Q: What does DD-PBE0 on HSE06 geometries give for the point defect Mn(Ga) in monoclinic gallium(III) oxide (charge +1, spin 3/2, on the Ga site with 6 O at a mean 2.00 Å, about Cs symmetry, nucleus: Ga with 6 O at 1.92 to 2.13 Å, 3.06 Å from the atom with the most spin, mean of 2 alike)?
A: The ⁶⁹Ga quadrupole coupling constant is 16.0 MHz and the site spin magnetisation (Voronoi-cell integration) is 0.005 electrons.

Q: What does r2SCAN on HSE06 geometries give for Cr on Ga's site in wurtzite GaN (P63mc) (charge 0, spin 3/2, about C1 symmetry, nucleus: Ga with 4 N at 1.92 to 1.95 Å, 3.23 Å from the atom with the most spin)?
A: The ⁶⁹Ga quadrupole coupling constant is 3.15 MHz and the site spin magnetisation (Voronoi-cell integration) is 0.016 electrons.

Q: What does r2SCAN on HSE06 geometries give for Ga on Hf's site in HfZrO4 (Pc) (polar orthorhombic phase, Hf and Zr in alternate (001) planes, charge +1, spin 1, about C1 symmetry, nucleus: Ga with 5 O at 1.90 to 2.04 Å, part of the defect, 2.01 Å from the atom with the most spin) (remark: a lower, rearranged state exists)?
A: The ⁶⁹Ga quadrupole coupling constant is -15.3 MHz and the site spin magnetisation (Voronoi-cell integration) is -0.011 electrons.

Task: estimate the PBEsol on HSE06 geometries result for the Fᵢ–Mg(Zn) complex in IGZO (InGaZnO₄) (P2/m) (Ga and Zn ordered in rows, charge 0, spin 1/2, about C1 symmetry, nucleus: Ga with 4 O at 1.81 to 1.86 Å, 1.81 Å from the atom with the most spin) (remark: a lower, rearranged state exists).
Answer: ⁶⁹Ga quadrupole coupling constant -11.3 MHz and site spin magnetisation (Voronoi-cell integration) -0.005 electrons

Q: What does DD-PBE0 on HSE06 geometries give for the point defect Ga(Si) in α-quartz silica (charge 0, spin 1/2, about C1 symmetry, nucleus: Ga with 4 O at 1.76 to 2.00 Å, part of the defect, 2.0 Å from the atom with the most spin) (remark: HSE06, which gave the structure, may spread the hole too far)?
A: The ⁶⁹Ga quadrupole coupling constant is 68.6 MHz and the site spin magnetisation (Voronoi-cell integration) is -0.006 electrons.